Calculated properties

PBEsol ΔSCF on r2SCAN+rVV10 geometries run on p(2×2)-O/Ir(111) (0.25 ML, fcc hollow), surface Ir atom (bonded to O and 9 Ir, and to O of the adsorbate; 1.1 Å below the adsorbate-free surface's top heavy atom; one of 2 alike) beside intact adsorbed HCHO, at a coverage of 0.98/nm² (remark: at best metastable, as a reacted form is lower) finished: binding energy of the Ir 4f7/2 photoemission line (zero at the Fermi level, calibrated using one measured line) = 61.03 eV, Ir 4f7/2 binding energy shift relative to the substrate peak = 0.23 eV